formula; space group; theory; density [g/cm³]; energy above competing phases [meV/atom]; cohesive energy [eV/atom]; states at Fermi level [per eV per atom]
Rh4Yb3La4Te5; R-3m; DFT (PBE); 7.64; -2; 4.79; 0.42